DFT results

Calculations on Ni_Ru⁰ in WRuNi2 (P4/mmm) (periodic cell with 32 atoms) with HISS yield a density of states within about 0.4 eV of the Fermi energy of 0.561 states/eV per atom.
With HISS, we obtain for Cd5S3Se2(0 1 0) (Imm2) (10.5 Å slab) (remark: doubtful: it includes the strain energy of another functional's geometry) a surface energy γ of 0.38 J m⁻².
With SevenNet-l3i5 (machine-learned potential), we obtain for K2MoO2S2(0 0 1) (C2/c) (8.2 Å slab) a surface energy γ of 0.12 J m⁻².
Calculations on v_Pd⁰ in MgZrPd2 (P4/mmm) (32-site supercell, all Δμ = 0 relative to the elemental phases) with r²SCAN yield a formation energy E_f of 1.89 eV.
With HSE, we obtain for CoIn2(0 1 0) (Fddd) (7.0 Å slab) a magnetic moment of 0.53 μB/atom.
With r2SCAN+rVV10+SOC, we obtain for Te_P (site 4 of 6) in Ga7P6As (Cm) (substitution level 1/12) (remark: doubtful: it includes the strain energy of another functional's geometry) a ΔE_sub of 1.70 eV.
Calculations on a two-dimensional (2D) nanosheet of CdZn2Se3 (P2_1/m) (layer number N = 1) with optPBE-vdW yield an electron affinity of 4.16 eV.
Calculations on Pb4Sn2S3Se3 (P1) with HSE yield a computed largest Eg near the Fermi energy of 0.378 eV and a computed energy gap between occupied and unoccupied states of 0.378 eV.
Calculations on HfTaN(1 0 0) (P4/nmm) (8.2 Å slab) with r²SCAN yield a density of states within about 0.2 eV of the Fermi energy of 0.624 states/eV per atom.
With HSE, we obtain for the (100) surface of SrPdP (I41md) (10.5 Å film) a WF of 3.25 eV.
With r²SCAN, we obtain for a (001) film of NbV6Mo2 (about 9 Å thick (on the ordered crystal's own axes)) a density of states within about 0.2 eV of the Fermi energy of 1.296 states/eV per atom.
Calculations on a sheet of CoSe2 (P-3m1) (3 layers) with r2SCAN+rVV10 yield a WF of 5.78 eV.
With LDA, we obtain for SrMg5S6 (C2/m) a directional harmonic mean hole mass ⟨1/mh*⟩⁻¹ of 0.489 m0.
With r2SCAN+D3(BJ)-ATM, we obtain for MgTiN2(11-20) (R-3m) (4.5 Å slab) an electron affinity of 3.70 eV.
Calculations on RaAg2SnS4(0 1 0) (I222) (3.6 Å slab) with HSE yield a mean distance to the closest neighbouring atom of 2.496 Å, a film thickness (nucleus to nucleus) of 2.499 Å and a minimum distance between any two atoms of 2.381 Å.
With r2SCAN+rVV10, we obtain for NiAu5Cu6(0 1 0) (Cmmm) (11.7 Å slab) (remark: doubtful) a density of states within about 0.2 eV of the Fermi energy of 0.272 states/eV per atom.
Calculations on In substituting for Pd (11-fold site) in Pd2Si (P31m) (1 in 18) with r²SCAN (remark: doubtful) yield a ΔE_sub of 1.58 eV.
With GGA-PBEsol, we obtain for Y6AlTe2 (P-62m) (remark: without LO-TO splitting) a highest optical phonon frequency at Γ of 309 cm⁻¹.
Calculations on HfTiN(11-20) (P3m1) (15.5 Å slab) with r2SCAN+SOC yield a density of states within about 0.2 eV of the Fermi energy of 0.717 states/eV per atom.
Calculations on the (100) surface of IrAgGe2 (Pmn21) (3.7 Å film) with GGA-PBEsol yield a density of states within about 0.2 eV of the Fermi energy of 0.655 states/eV per atom.
With MS-B86bl, we obtain for a two-dimensional (2D) nanosheet of Bi2STeI2 (remark: doubtful) an electron affinity of 4.53 eV.
Calculations on Cs4SSe (R-3m) with MACE-MPA-0 (machine-learned potential) yield a bulk modulus B0 of 18 GPa.
Calculations on HfRh2Al5(1 0 0) (I4/mmm) (10.1 Å slab) with r²SCAN yield a density of states within about 0.2 eV of the Fermi energy of 0.535 states/eV per atom.
Calculations on IrRhAl2(1 1 0) (Fm-3m) (4.2 Å slab) with GGA-PBEsol yield a surface energy γ of 2.33 J m⁻².
With GGA-PBEsol, we obtain for MgTbNi(0 0 1) (Cmcm) (9.8 Å slab) a mean distance to the closest neighbouring atom of 2.612 Å, a film thickness (nucleus to nucleus) of 8.149 Å and a minimum distance between any two atoms of 2.428 Å.
Calculations on HfCuZn (P-62m) with r2SCAN+SOC yield a density of states within about 0.2 eV of the Fermi energy of 0.530 states/eV per atom.
With LDA, we obtain for RuCoAl(0 0 1) (Cmcm) (8.5 Å slab) a density of states within about 0.2 eV of the Fermi energy of 1.344 states/eV per atom, a spin polarization P close to the Fermi level of -12.51 % and a highest spin magnetic moment among all atomic sites of 1.369 μB.
With GGA-PBEsol, we obtain for Zn_Al in YAlGeO5 (Pbam) (substitution level 1/4) a ΔE_sub of 6.20 eV.
Calculations on LuIrAl(10-10) (P-62m) (12.0 Å slab) with HSE yield a computed electronic band gap of 0.00 eV.
Calculations on Nb4CoAs (P4/mcc) with HSE yield a density of states within about 0.4 eV of the Fermi energy of 0.491 states/eV per atom.
With HSE, we obtain for rock-salt GaTe(1 1 0) (Fm-3m) (10.2 Å slab) a computed electronic band gap of 0.00 eV. Experiment gives bulk GaTe (C2/m) a band gap of 1.69 eV (298 K).
With HISS, we obtain for Ga5NAs4(1 0 0) (Imm2) (3.8 Å slab) (remark: doubtful: this k-mesh is coarse for a metal) an ionisation energy of 6.29 eV.